Computed values

Within HSE, Os on Hf's site in monoclinic HfO2 [P21/c] (in its lowest form at each charge) (remark: the supercell may bias an open shell's anisotropy; not checked against measurements) is found to have a P_min (q = 0), lowest principal value of the elastic dipole tensor Pij (P > 0 for expansion) of -9.5 eV, an intermediate eigenvalue of the elastic dipole tensor in charge state 0 (positive for lattice expansion) of -1.3 eV and a highest principal component of the elastic dipole tensor, P_max (charge state 0, positive for expansion of the host) of 2.5 eV.
W in an interstitial position in 3C-silicon carbide (in the lowest-energy configuration along its migration path) was studied in GGA-PBEsol (remark: not checked against measurements), where its lowest of the three principal elastic dipole components, charge +1, Fermi level pinned to the VBM (positive = lattice dilation) equals 19.6 eV, its middle of the three eigenvalues of the elastic dipole P, charge state q = +1, Fermi level pinned at the VBM, P > 0 for expansion equals 33.8 eV and its largest principal elastic dipole component, q = +1, Fermi level referenced to and set at the VBM (positive sign for lattice dilation) equals 33.8 eV.
Within HSE, a lattice vacancy in c-silicon (lowest-energy structure taken separately for each charge) (remark: the spin is unsure) is found to have a P_min (q = 0), lowest principal value of the elastic dipole tensor Pij (P > 0 for expansion) of -21.3 eV, an intermediate eigenvalue of the elastic dipole tensor in charge state 0 (positive for lattice expansion) of -21.3 eV and a highest principal component of the elastic dipole tensor, P_max (charge state 0, positive for expansion of the host) of -0.2 eV.